Calculated properties

At the harmonic transition-state theory on rev-vdW-DF2 level, the reaction TiI2* → TiI* + I* on Si/Ti-terminated Ti5Si3(0001) (remark: this method missed its lab check on barriers; the program warned about an electronic state) shows a log10 of the reverse rate coefficient in s⁻¹ per surface site at 300 °C, for unit coverages of the reacting species of 7.3.
According to harmonic transition-state theory on rev-vdW-DF2, the elementary step *H2O2 → *OOH + *H on Ir(111) in the presence of 1.9 adsorbed MeCp per nm² (1.61 nm² cell) (remark: this method missed its lab check on clean surfaces' barriers; an adsorbed state may be short-lived) has a log10 of the reverse rate coefficient in s⁻¹ per surface site at 300 °C, for unit coverages of the reacting species of 7.5.
At the harmonic transition-state theory on optB88-vdW//rev-vdW-DF2 level, the reaction Co(tmeda)Cl2* + Si* → Co(tmeda)Cl* + SiCl* on Si-terminated CoSi2(111) (tmeda: tetramethylethylenediamine) (remark: the same calculation in rev-vdW-DF2 missed its lab check on barriers; the barrier may be too low, as DFT didn't follow the whole path) shows a log10 of the reverse rate coefficient in s⁻¹ per surface site at 300 °C, for unit coverages of the reacting species of 7.2.
At the harmonic transition-state theory on rev-vdW-DF2 level, the reaction acac* → CH3CCHC(CH3)O* + O* on Al/Cu-terminated θ-CuAl2(101) (acac: acetylacetonate) (remark: this method missed its lab check on barriers; the surface itself rearranges) shows a log10 of the reverse rate coefficient in s⁻¹ per surface site at 300 °C, for unit coverages of the reacting species of 2.7.
According to harmonic transition-state theory on r2SCAN+rVV10//rev-vdW-DF2, the reaction AlCpI2* → AlCpI* + I* on Al-terminated Ni2Al3(10-11) (remark: the same calculation in rev-vdW-DF2 missed its lab check on barriers) has a log10 of the reverse rate coefficient in s⁻¹ per surface site at 300 °C, for unit coverages of the reacting species of 7.9 and a reactive sticking coefficient at 300 °C (log10) of 0.0.
At the harmonic transition-state theory on optB88-vdW//rev-vdW-DF2 level, the reaction SiH2Cl2* → SiH2Cl* + Cl* on Si-terminated tetragonal WSi2(112) precovered with 4.8 CH3 per nm² (1.24 nm² cell) (remark: the same calculation in rev-vdW-DF2 missed its lab check on clean surfaces' barriers; the surface itself rearranges; the layer rearranges into a higher form than its reference, and a lower one may exist; the barrier may be too high, as the path starts above the reactants' lowest state) shows a log10 of the reverse rate coefficient in s⁻¹ per surface site at 300 °C, for unit coverages of the reacting species of 3.1.
According to harmonic transition-state theory on r2SCAN+rVV10//rev-vdW-DF2, the reaction Zn(C2H5)(acac)* → Zn(C2H5)* + acac* on Pt(111) (acac: acetylacetonate) (remark: the same calculation in rev-vdW-DF2 missed its lab check on barriers) has a log10 of the reverse rate coefficient in s⁻¹ per surface site at 300 °C, for unit coverages of the reacting species of 11.9 and a reactive sticking coefficient at 300 °C (log10) of 0.0.
According to harmonic transition-state theory on RPBE//rev-vdW-DF2, the elementary step HCOOH* → CHOH* + O* on (CH3)3CN-covered Mo(110) with 2.9 preadsorbed (CH3)3CN per nm² (1.75 nm² cell) has a log10 of the reverse rate coefficient in s⁻¹ per surface site at 300 °C, for unit coverages of the reacting species of -3.4.
At the harmonic transition-state theory on rev-vdW-DF2 level, the reaction Rh(MeCp)* + O* → Rh* + cyclo[C(CH3)(O)CHCHCHCH]* on Rh(100) (remark: this method missed its lab check on barriers; the saddle is only one stage's, and another may be higher; DFT didn't follow the whole path) shows a log10 of the reverse rate coefficient in s⁻¹ per surface site at 300 °C, for unit coverages of the reacting species of 2.9.
According to harmonic transition-state theory on r2SCAN+rVV10//rev-vdW-DF2, the reaction SiH3CH3* → CH3* + SiH3* on Si-terminated C54-TiSi2(111) precovered with 5.9 I per nm² (1.36 nm² cell) (remark: the same calculation in rev-vdW-DF2 missed its lab check on clean surfaces' barriers; the surface itself rearranges; the layer has a lower arrangement that the search missed; DFT didn't follow the whole path) has a log10 of the reverse rate coefficient in s⁻¹ per surface site at 300 °C, for unit coverages of the reacting species of -0.6.
According to harmonic transition-state theory on r2SCAN+rVV10//rev-vdW-DF2, the reaction SiH2Cl2* → SiH2Cl* + Cl* on Co/Si-terminated CoSi(100) precovered with 1.3 iPr-amd per nm² (1.56 nm² cell, iPr-amd: N,N'-diisopropylacetamidinate) (remark: the same calculation in rev-vdW-DF2 missed its lab check on clean surfaces' barriers; the barrier may be too high, as the path starts above the reactants' lowest state; the slab's lower magnetic state isn't used) has a log10 of the reverse rate coefficient in s⁻¹ per surface site at 300 °C, for unit coverages of the reacting species of 3.7 and a log10(reaction probability per collision from the gas) at 300 °C, site blocking by the layer ignored of 0.0.
According to harmonic transition-state theory on RPBE//rev-vdW-DF2, the reaction Ru(C2H5)Cp(CO)2* + O* → Ru(C2H4)Cp(CO)2* + OH* on Ru(10-15) (remark: an adsorbate's ring lies on the surface, and has nearly left its metal) has a log10 of the reverse rate coefficient in s⁻¹ per surface site at 300 °C, for unit coverages of the reacting species of -13.8.